Within r²SCAN, ZnHg$_3$Te$_4$ in Pm (-1.2% uniaxial strain along [100]) is found to have a unit-cell edge length a of 7.410 Å, a b lattice parameter of 4.563 Å, a c of 7.922 Å, a density ρ of 7.300 g/cm³, an average distance from each atom to its closest neighbor of 2.744 Å and a minimum first-shell coordination distance d$_{min}$ of Te of 2.653 Å.